trigonal W₃MoS₄Te₄ (P3m1) | WC (remark: doubtful: the gap is so narrow that the bands may be crossed or inverted) | calculated bandgap: 0.04 eV
Zn₂NBr, ultrathin sheet, in-plane ε_xx = ε_yy = -2% | HSE06@PBE | calculated bandgap: 1.78 eV
rhombohedral Na₂TiMoO₆ (R3), +1.5% isotropic strain within the (0001) plane | HSEsol | calculated bandgap: 3.30 eV
hexagonal Na₂SrSnO₄ (P6̄m2), ε_[0001] = -0.8%, uniaxial | GLLB-SC | calculated bandgap: 1.74 eV
monoclinic TaSbO₅ (P2/m) | PBE+U | calculated bandgap: 0.51 eV
Ni5CuSb2 (Amm2) | DFT (PBE) | calculated bandgap: 0.00 eV
W₂Se₃S, ultrathin sheet, in-plane ε_xx = ε_yy = +1% | hybrid DFT (HSE06) | calculated bandgap: 2.13 eV
orthorhombic W₂MoO₉ (Cmmm), -1% isotropic strain within the (001) plane | DFT (PBE) | calculated bandgap: 0.28 eV
CsAu3PCl (P3m1) | HSE06@PBE | calculated bandgap: 1.05 eV
cubic Mg₃Cu₃P₄ (P4̄3m) | DFT (PBE) | calculated bandgap: 0.00 eV
monoclinic CsCu₃S₂ (C2/m) | PBEsol+D3(BJ) | calculated bandgap: 0.76 eV
cubic cesium lead tribromide | GW (G0W0 from PBE) | calculated bandgap: 2.58 eV
orthorhombic Zr₂TiSiO₈ (Cmm2) | mBJ | calculated bandgap: 3.10 eV
WHfS4 (P-3m1) | rev-vdW-DF2 | calculated bandgap: 0.00 eV
Hf₂Zr₃S₁₀, ultrathin sheet, in-plane ε_xx = ε_yy = -2.4% | HSE06@PBE | calculated bandgap: 1.87 eV
MgCdSn2O6 (R3), +3% uniaxial strain along [0001] | HSE06@PBE | calculated bandgap: 3.34 eV